monoclinic CaLaMgTaO6 [#4], temperature: 300 by r2SCAN meta-GGA -> phonon thermal conductivity along the c axis at 300 K from r2SCAN Boltzmann transport calculations 3.46 W/mK
orthorhombic lithium gallium disulfide by r2SCAN with independent particles and HSE06's gap, at 589 nm -> birefringence at 589 nm (if below the direct band gap) 0.020, real part of the refractive index at 589 nm (provided the direct gap exceeds the photon energy) 2.22